Simulation summary

Calculations on the (1 3 0) facet of Tm-Pt-Ga compound Tm3Pt2Ga9 (Immm) with DFT (r2SCAN) yield a surface energy per unit area of 1.17 J/m2.
Calculations on the (0001) facet of PrPdSb (praseodymium palladium antimonide) (P6_3/mmc) with DFT (r2SCAN) yield an electron work function of 1.96 eV.
Calculations on CsTa16C8P4Se8 (P-6m2) with DFT (r2SCAN) yield a bulk modulus K of 62 GPa.
With DFT (r2SCAN), we obtain for Ca2MgPd13Si2 (I4mm) a bulk modulus K of 134 GPa.
Calculations on Cs2Cd2O3 (cesium cadmium oxide) (P2_1/c) with DFT (r2SCAN) yield a volume of 20.7 A^3/atom.
With DFT (r2SCAN), we obtain for the Mg-Pt-Sn compound MgPt4Sn7 (P-43m) a formation energy from the elements of -0.54 eV/atom.
Calculations on La2LuAlSi2O10 (P-1) with r2SCAN+U ΔSCF, scaled to measurement (remark: in a strongly distorted host) yield a Ce³⁺ 5d–4f emission energy of 3.52 eV.
Calculations on the Co-Ir compound CoIr (Pmma) with DFT (r2SCAN) yield a bulk modulus K of 274 GPa.
With r2SCAN+U, we obtain for Ba2Fe2GeO7 (P21) a net spin moment of 0.00 Bohr magnetons per atom.
With HSEsol, we obtain for Mg16Cd7Sb2Te23 (P1) a calculated band gap with SOC of 1.81 eV, a crystal density of 4.50 g/cc and a formation energy with respect to competing phases of 41 meV per atom.
Calculations on ordered Ba0.25Ca1.75NBr(01-12) surface (R3m) with DFT (r2SCAN) yield a surface energy per unit area of 0.41 J/m2.
With r2SCAN+U, we obtain for La16Ni7VO24F16 (P1) a formation energy from the elements of -3.38 eV/atom.
With derived from HSE06, and from the study of a defect (r2SCAN, against HSE06's band edges), we obtain for the H interstitial in zinc silicate (Zn2SiO4) (Pbca) an energy of formation of singly positively charged hydrogen with the Fermi energy at the hydrogen donor level of 1.92 eV.
Calculations on the (0 0 1) facet of Mg-Pt-Hg compound Mg5Pt6Hg (P4/mmm) with DFT (r2SCAN) yield a H2S adsorption energy ΔE_ads in the molecular state from r2SCAN of -0.27 eV.
With r2SCAN+rVV10, we obtain for La2Th (I4/mmm) a G-modulus of 22 GPa and a Young's modulus E of 54 GPa.
Calculations on BaCuScTe3 (Cmcm) with r2SCAN+rVV10 yield a net spin moment of 0.00 Bohr magnetons per atom.
With DFT (r2SCAN), we obtain for La5Si3 (P63/mcm) a net spin moment of 0.30 Bohr magnetons per atom.
With an optimally tuned hybrid (PBE-based), we obtain for AlP (Pbam) a calculated E_g^dir − E_g (optimally tuned hybrid) of 0.17 eV, a tuned fraction of short-range exact exchange of 26.6 % and a WF spread Ω for the orbital used to tune the hybrid of 2.93 Å².
With DFT (r2SCAN), we obtain for Rb3Sc3Po2Se4 (C2/m) a formation energy from the elements of -1.61 eV/atom.
Calculations on Ag14Sb12O37 (P1) with DFT (r2SCAN) yield a formation energy from the elements of -1.07 eV/atom.
With r2SCAN+U+rVV10, we obtain for Cr(HF2)3 (R-3) a volume of 10.6 A^3/atom.
With rev-vdW-DF2, we obtain for Pt4Br7F9 (P2) a formation energy from the elements of -0.88 eV/atom.
Calculations on ordered Ta4Se0.5S0.5 (Cm) with DFT (r2SCAN) yield a G-modulus of 56 GPa and a Young's modulus E of 149 GPa.
With DFT (r2SCAN), we obtain for Hf2Nb4Ge6Sb5Te (P4mm) a volume of 19.8 A^3/atom.